DFT results

Calculations on one B atom on free-standing single-layer 1H-MoS2 bearing one top-face O-for-S substitution (site reached from the underside) with r2SCAN+rVV10 (remark: bonds of the sheet break open) yield a height above the sheet's mid-plane of -1.55 Å, an AIM atomic charge q(B) of 1.19 e, an on-site magnetic moment of B within the PAW radius of 0.03 μ_B, a distance from the guest B to the nearest S atom in the sheet of 1.84 Å, a distance from the guest B to the nearest Mo atom in the sheet of 2.12 Å and a maximum displacement of the membrane atoms of 0.63 Å.
Calculations on an isolated Cr adatom on free-standing 1H-phase monolayer MoS2 with one S vacancy in the top surface, strained biaxially by +4% (tensile) (relaxed adsorption geometry, approach from above) with r2SCAN+rVV10 (remark: this method missed its lab check) yield a height above the mid-plane of the sheet of 1.96 Å.
With r2SCAN+rVV10, we obtain for one scandium atom on an unsupported 1T-phase TiS2 monolayer with one sulfur vacancy on the upper side (relaxed adsorption geometry, approach from above) (remark: this method missed its lab check) a height above the mid-plane of the sheet of 1.49 Å.
Calculations on single Re atom on suspended single-layer 1H-MoTe2 with one V_Te in the top face (as adsorbed, bottom-side approach) with r2SCAN+rVV10 (remark: this method missed its lab check) yield a height above the mid-plane of the sheet of -3.44 Å.
Calculations on one scandium atom on an unsupported 1T-phase PtS2 monolayer with one sulfur vacancy on the upper side (relaxed adsorption geometry, approach from above) with r2SCAN+rVV10 (remark: this method missed its lab check) yield a height above the mid-plane of the sheet of 1.40 Å.
Calculations on isolated Hf atom on substrate-free single-layer h-BN with a 21.8° misorientation tilt boundary of pentagons and heptagons having homonuclear N-N bonds (at its most stable site) with r2SCAN+rVV10 yield a height above the mid-plane of the sheet of 1.40 Å, a Bader partial charge of hafnium of 2.01 e, an atomic moment of hafnium by Hirshfeld analysis of 0.00 μ_B, a total spin moment M_tot of 0.0 μ_B, a minimum Hf–N distance of 1.96 Å and a minimum Hf–B distance of 2.29 Å.
Calculations on one Fe atom on substrate-free monolayer 1H-WSe2 with an isolated O_Se point defect in the top Se sublayer (as adsorbed, bottom-side approach) with r2SCAN+rVV10 (remark: this method missed its lab check) yield a height above the mid-plane of the sheet of -2.61 Å.
Calculations on a single Si atom on free-standing single-layer 1H-WS2 with a monovacancy in the upper S plane (landing site when arriving from above) with r2SCAN+rVV10 yield a height above the sheet's mid-plane of 1.64 Å, an AIM atomic charge q(Si) of 0.19 e, an on-site magnetic moment of Si within the PAW radius of 0.34 μ_B, a distance from the guest Si to the nearest W atom in the sheet of 2.46 Å, a maximum displacement of the membrane atoms of 0.16 Å and a net spin magnetic moment μs of 2 μ_B.
With r2SCAN+rVV10, we obtain for one Zr atom on free-standing monolayer 1H-MoTe2 with O in place of one Te of the upper face (at the transition state for passing through) a height above the mid-plane of the sheet of -2.80 Å, a Bader partial charge of zirconium of 1.20 e, a minimum Zr–Te distance of 2.65 Å, a minimum Zr–Mo distance of 2.83 Å and an E_def of the sheet of 2.19 eV.
Calculations on one scandium atom on an unsupported 1T-phase HfSe2 monolayer with one selenium vacancy on the upper side (TS for passing through the sheet) with r2SCAN+rVV10 yield a height above the mid-plane of the sheet of 0.02 Å, a Bader partial charge of scandium of 1.57 e, a minimum Sc–Se distance of 2.50 Å, a minimum Sc–Hf distance of 3.08 Å and an E_def of the sheet of 3.78 eV.
Calculations on isolated Cs atom on substrate-free single-layer h-BN with a 21.8° misorientation tilt boundary of pentagons and heptagons having homonuclear N-N bonds (TS for passing through the sheet) with r2SCAN+rVV10 yield a height above the mid-plane of the sheet of -0.08 Å, a Bader partial charge of cesium of 0.82 e, an atomic moment of cesium by Hirshfeld analysis of 0.08 μ_B, a total spin moment M_tot of 1 μ_B, a minimum Cs–B distance of 2.21 Å and a minimum Cs–N distance of 2.38 Å.